DFT results

- Rh6ScAs4 in P-6m2: DFT-r2SCAN mean imaginary dielectric constant ε₂ due to interband transitions at wavelengths of 800 to 2500 nm 26
- AlZn2Fe in I4/mmm: DFT-r2SCAN mean imaginary dielectric constant ε₂ due to interband transitions at wavelengths of 800 to 2500 nm 28